Crystal	Space group	Case	Method	Remark	Formation enthalpy [eV]
InGa₂Al₃Sb₆	Pm	neutral Ga antisite on the Al site (GaAl) (site 3 of 3), 48-atom cell, from the pure elements	HSE	doubtful: it includes the strain energy of another functional's geometry	0.10
Y₃SeS₂	P3̄m1	neutral N in an interstitial position (Nᵢ), 24-atom cell, from the pure elements	SevenNet-l3i5 (machine-learned potential)	-	-0.13